First-principles data

Q: What does DFT-r2SCAN give for PtHg in P4/mmm?
A: The volumetric mass density is 18.67 g/cm³, the formation energy with respect to competing phases is 84 meV/atom, the atomization energy per atom is 3.08 eV/atom and the density of states at the Fermi energy is 0.24 per eV per atom.